crystal  space group  system  method  remark  result
VO(H2PO4)2  P4/ncc  -  r2SCAN+U  -  antiferromagnetic-to-paramagnetic transition temperature 1.3 K; magnetic ordering temperature in the mean-field approximation 1.9 K; θCW 0.10 K; bandwidth of spin-wave excitations 1.5 meV; maximum magnon velocity 0.31 km/s
BaHfCl6  C2/c  -  r2SCAN+rVV10  -  Hf–Cl nearest-neighbor distance 2.43 Å; Ba–Cl nearest-neighbor distance 3.14 Å
Ir₂Al₅  P6₃/mmc  -  r2SCAN  -  reflectivity for light of wavelength 450 nm 41 %; reflectivity for light of wavelength 550 nm 48 %; reflectivity for light of wavelength 633 nm 48 %; reflectivity for light of wavelength 650 nm 47 %
Na₅SrNbP₄  Cc  -  r2SCAN  -  electric field gradient Vzz at Sr -4.99 ×10²¹ V/m²; asymmetry parameter η of the Sr EFG tensor 0.05; Sr NQCC (absolute value) 36.8 MHz; highest zero-field quadrupole resonance frequency of the Sr nuclei 6.13 MHz; electric field gradient Vzz at Nb -1.68 ×10²¹ V/m²; asymmetry parameter η of the Nb EFG tensor 0.49
Pd5AlTe  P4/mmm  -  r2SCAN  -  mean Pd Bader volume 17.6 Å³; mean Al Bader volume 7.3 Å³; mean Te Bader volume 21.6 Å³
Ni₃Sn₂V(PO₄)₆  R3  -  r2SCAN+U  -  total magnetic moment per atom 0.08 Bohr magnetons per atom
Ti8CrSb2  Immm  121Sb Mössbauer spectrum  r2SCAN  -  Sb isomer shift δ (vs. InSb) 2.80 mm/s; nuclear quadrupole coupling constant of antimony -1.98 mm/s; electric field gradient Vzz at Sb 4.52 ×10²¹ V/m²; asymmetry parameter η of the Sb EFG tensor 0.62
Ca3Pt4Ga7  C2/m  -  r2SCAN  -  avg. Bader charge (Ca) 1.41 e; avg. Bader charge (Pt) -1.46 e; avg. Bader charge (Ga) 0.23 e
In8SbAs7  F-43m  -  r2SCAN+rVV10  -  mean In Bader volume 24.0 Å³; mean Sb Bader volume 38.6 Å³; mean As Bader volume 33.2 Å³
Mg₈IrIn₂  Immm  -  r2SCAN  -  ε′(633 nm) -5.0; ε2 at 633 nm 30
YbIr₃B₂  P6/mmm  -  r2SCAN  -  DOS at EF 0.76 per eV per atom
Rb₂Cu₂Cl₅  Ima2  -  r2SCAN+rVV10  -  heat of formation -1.46 eV atom⁻¹
Y2Sc2Sn2C  I4/mmm  -  r2SCAN  -  N(EF) including spin-orbit coupling 0.04 per eV per atom
LiSr₃RuO₆  R3̄c  -  r2SCAN  -  electron effective mass in the ab plane 6.0 m₀; electron effective mass along c 6.8 m₀
VFe₄Rh  F4̄3m  -  r2SCAN  -  volume-specific absorption cross-section σ_abs/V of a small sphere in H₂O (400–700 nm) 12 μm²/μm³; volume-specific absorption cross-section σ_abs/V of a small sphere in H₂O (700–1350 nm) 3.7 μm²/μm³
ZnGa₇Al₄  P1̄  -  r2SCAN  -  ε′(633 nm) -63; ε2 at 633 nm 19
CaFeZrNbO₇  Cc  -  r2SCAN+U shifted to the HSE06 gap  -  static refractive index n(0) 2.14; high-frequency relative permittivity 4.56; index of refraction at 589 nm 2.20; optical birefringence (λ → ∞) 0.080; 589 nm birefringence 0.087; νd 23
chalcopyrite CdSiAs₂  -  -  r2SCAN  -  energy offset between the first and second valence bands 0.21 eV
SrTmIO₆  P3̄1c  -  HSE06  4f levels left out  theoretical band gap 4.55 eV
Ba₂AgGa  P4/mmm  -  r2SCAN  -  DOS at EF 0.53 per eV per atom
FeF2  Pbcn  -  r2SCAN+U  -  me* (DOS) 0.55 m₀; conduction band effective density of states Nc at 300 K 1e+19 cm^-3; ΔE to next CB (same spin) 0.46 eV; effective mass (holes) 24 m₀; mh* (DOS) 18 m₀; effective valence band density of states (300 K) 1.9e+21 cm^-3
Ba3Ag4Ge2  C2/m  -  r2SCAN  -  V/N 29.4 Å³ per atom
Hf₉Mo₄Ni  P6₃/mmc  -  r2SCAN  -  heat of formation -0.18 eV atom⁻¹
Ca₄Pd₃Zn  Pmm2  -  r2SCAN  -  Pd–Zn nearest-neighbor distance 2.55 Å; shortest Pd–Pd bond length 2.76 Å; Ca–Pd nearest-neighbor distance 2.95 Å
HfW₂O₈  P3̄m1  -  r2SCAN+rVV10  -  electron effective mass in the ab plane 0.68 m₀; electron effective mass along c 4.6 m₀
AuZnIn  F4̄3m  -  r2SCAN  -  Drude plasma energy ħΩ_p 8.62 eV; vF,rms 13.4 ×10⁵ m/s; product of resistivity and mean free path 9.12 ×10⁻¹⁶ Ω m²
CaNi2Ga3  P6/mmm  -  r2SCAN  -  Ni–Ga nearest-neighbor distance 2.47 Å; Ca–Ni nearest-neighbor distance 3.06 Å
Sn₃Bi₄  P4̄3m  -  r2SCAN+rVV10  -  conduction-band effective mass 0.08 m₀
Sc₃Ni₂Cu  P4/mmm  -  r2SCAN  -  Sc–Ni nearest-neighbor distance 2.73 Å; Sc–Cu nearest-neighbor distance 2.80 Å
Ga₂O(PO₄)  P1̄  -  r2SCAN  -  hole effective mass along a direction 22° from [110] 2.7 m₀; hole effective mass along a direction 8° from [11̄0] 6.1 m₀; effective hole mass along a direction tilted 13° from the normal to the a–b plane 11 m₀
YRhGa5  P4/mmm  -  r2SCAN  -  ρ × λ (worst axis) 22.3 ×10⁻¹⁶ Ω m²
Sr2Pd6As5  I4/mmm  -  r2SCAN  -  Sr-4d N(EF) per eV per Sr atom 0.31; Pd-4d N(EF) per eV per Pd atom 0.42; As-4s N(EF) per eV per As atom 0.055; As-4p N(EF) per eV per As atom 0.47